Q: What does r²SCAN give for KAuF6 (R-3m)?
A: The bulk modulus is 22 GPa.

Q: What does r²SCAN give for orthorhombic Sr₃Au₁₁ (Immm, No. 71)?
A: The bulk modulus is 86 GPa.

Task: estimate the r²SCAN result for Y4MgS7 (Cm).
Answer: bulk modulus 77 GPa

Q: What does r²SCAN give for tetragonal Nb₈W (I4/mmm, No. 139)?
A: The bulk modulus is 185 GPa.